RbMnTaS4 [Ama2, No. 40] by r2SCAN+rVV10 => D_calc 3.75 g cm⁻³, energy above the convex hull of competing phases 70 meV/atom, cohesive energy (E_coh) 4.76 eV per atom
Na3FeOCl4 [P21/m] by r2SCAN+U => D_calc 2.33 g cm⁻³, energy above the convex hull of competing phases 78 meV/atom
USeS [Pnma, No. 62] by r2SCAN => D_calc 8.66 g cm⁻³, energy above the convex hull of competing phases -28 meV/atom, cohesive energy (E_coh) 5.38 eV per atom, D(EF) 0.02 per eV per atom
ZrCu5 [F-43m] by r2SCAN => D_calc 8.55 g cm⁻³, cohesive energy (E_coh) 4.33 eV per atom, D(EF) 0.63 per eV per atom
LiYSiO4 [Cc, No. 9] by r2SCAN => D_calc 4.03 g cm⁻³, energy above the convex hull of competing phases 34 meV/atom, cohesive energy (E_coh) 6.34 eV per atom
Na3Fe2N4 [Pnma, No. 62] by r2SCAN => D_calc 3.31 g cm⁻³, energy above the convex hull of competing phases 31 meV/atom, cohesive energy (E_coh) 3.68 eV per atom, D(EF) 0.15 per eV per atom
TaBe2 [P63/mmc] by r2SCAN => D_calc 9.61 g cm⁻³, energy above the convex hull of competing phases 28 meV/atom, cohesive energy (E_coh) 5.41 eV per atom, D(EF) 0.51 per eV per atom; vs measured: TaBe2 (Fd-3m): density = 8.95 g/cm³ (given as specific gravity)
Li3MnCl6 [C2, No. 5] by r2SCAN+U => D_calc 2.34 g cm⁻³
SrCrSb [P4/nmm, No. 129] by r2SCAN => D_calc 5.23 g cm⁻³, energy above the convex hull of competing phases 78 meV/atom, cohesive energy (E_coh) 3.31 eV per atom
B2 YCu by r2SCAN => D_calc 6.09 g cm⁻³, energy above the convex hull of competing phases 20 meV/atom, cohesive energy (E_coh) 4.24 eV per atom, D(EF) 0.54 per eV per atom
Sr4MnO5 [R-3m, No. 166] by r2SCAN => D_calc 5.13 g cm⁻³, energy above the convex hull of competing phases 98 meV/atom, cohesive energy (E_coh) 5.15 eV per atom
MnHfO2F2 [I4_1md, No. 109] by r2SCAN+U => D_calc 6.47 g cm⁻³, energy above the convex hull of competing phases 50 meV/atom